Simulation summary

When the reaction H* + H* → H2(g) (recombinative desorption) at an adatom and the nearest rest atom (Si-H and Si-H) on Si(111)-2×2 adatom surface, otherwise clean (1.54 nm² cell) is calculated with r2SCAN+rVV10 (remark: this method missed its lab check on barriers), the activation barrier is 2.36 eV and the reverse barrier (from the adsorbed products) is 0.69 eV.
When the etch step (*O)3Si(OSi(CH3)3) + HCl(g) → (*O)2SiCl(OSi(CH3)3) + *OH (HCl breaking the Si-O back bond) on a-SiO2 slab with a trimethylsilyloxy surface density of 2.1/nm² and a surface OH density of 2.1/nm² (at the Si that starts bonded to O at 1.59, O at 1.61, O at 1.65 and O at 1.65 Å, whose 1.65 Å bond breaks, 1.45 nm² cell) is calculated with HSE06-D3(BJ)//r2SCAN+rVV10 with a ωB97M-V cluster correction (remark: r2SCAN+rVV10 missed its lab check on barriers; one patch of a glass that a learned potential made; one site of one small amorphous model), the activation barrier (from the adsorbed state) is 1.65 eV, the transition-state energy (relative to the separated reactants) is 1.30 eV and the reverse barrier is 2.19 eV.